Computed values

According to PET-OMat-S (machine-learned potential), Li3Cl2Br in I4/mmm has an elastic stiffness coefficient c44 of 22.47 GPa, a Poisson's ratio from the Hill-averaged bulk and shear moduli of 0.238, a longitudinal sound velocity vl (polycrystalline) of 4.520 km s⁻¹, an isotropic aggregate VS of 2.649 km s⁻¹ and an elastic Debye temperature θD of 331.2 K.